compound & symmetry & system & theory & remark & result \\
\hline
tetragonal NbPd$_{14}$Ag & P4/mmm & - & hybrid DFT (HSE06) & - & density of states within about 0.4 eV of the Fermi energy 0.677 states/eV per atom \\
HfZr4MoN6 & P3m1 & - & DFT-LDA & - & density of states within about 0.4 eV of the Fermi energy 0.414 states/eV per atom \\
Fe4NiAl5 & P4/mmm & Au substituting for Ni, 1 in 4 & DFT (r2SCAN) & doubtful & density of states within about 0.4 eV of the Fermi energy 0.451 states/eV per atom; spin polarization near E$_F$ -26.90 %; M$_{tot}$ per cell 10.96 μB; max. atomic spin moment m$_s$ 2.518 μB \\
Zr3C2O & C2/m & F substituting for O, 1 in 6 & r²SCAN+rVV10 & - & density of states within about 0.4 eV of the Fermi energy 0.258 states/eV per atom \\
tetragonal Ti$_2$Ag & I4/mmm & Rh-on-Ag substitution, 1 in every 9 substituted & DFT (r2SCAN) & - & density of states within about 0.4 eV of the Fermi energy 0.641 states/eV per atom \\
Y3Ni8Ag & R3m & - & BEEF-vdW & - & density of states within about 0.4 eV of the Fermi energy 0.845 states/eV per atom \\
La9In3C2 & P-3m1 & neutral La vacancy (14-fold site), 28-atom cell & hybrid DFT (HSE06) & - & density of states within about 0.4 eV of the Fermi energy 0.591 states/eV per atom \\
trigonal ordered Ge$_{1.75}$Si$_{0.25}$C & P3m1 & - & BEEF-vdW & - & density of states within about 0.4 eV of the Fermi energy 0.183 states/eV per atom \\
hexagonal PdAuAg$_6$ & P$\bar{6}$m2 & Zn-on-Au substitution, 1 in every 6 substituted & DFT (r2SCAN) & - & density of states within about 0.4 eV of the Fermi energy 0.253 states/eV per atom \\
SrCaPt2SiGe5 & Amm2 & - & vdW-DF-C09 & - & density of states within about 0.4 eV of the Fermi energy 0.322 states/eV per atom \\
tetragonal Pt$_2$Si & - & Rh-on-Pt substitution, 1 in every 16 substituted & HSE12 & doubtful: the cell's symmetry or starting geometry may have kept it from a lower structure & density of states within about 0.4 eV of the Fermi energy 0.305 states/eV per atom \\
cubic NbIrCo$_4$ & F$\bar{4}$3m & Ni-on-Co substitution, 1 in every 16 substituted & DFT (r2SCAN) & - & density of states within about 0.4 eV of the Fermi energy 0.957 states/eV per atom; spin polarization near E$_F$ -56.86 %; M$_{tot}$ per cell 28.26 μB; max. atomic spin moment m$_s$ 1.938 μB \\
Hf3AlN & Cmcm & - & AM05 & - & density of states within about 0.4 eV of the Fermi energy 0.510 states/eV per atom \\
AgBrCl & - & neutral vacancy on the Ag sublattice in a sheet, supercell size: 36 atoms & BEEF-vdW & - & density of states within about 0.4 eV of the Fermi energy 0.729 states/eV per atom \\
Ni4Cu4Zn & I4/mmm & Pd substituting for Cu, 1 in 12 & DFT (r2SCAN) & - & density of states within about 0.4 eV of the Fermi energy 1.005 states/eV per atom \\
orthorhombic Au$_4$In$_3$Sb & Pmm2 & Hg-on-Au substitution (next to 2 Au, 3 In and 4 Sb), 25% Hg-doped & HSE12s+SOC & - & density of states within about 0.4 eV of the Fermi energy 0.318 states/eV per atom \\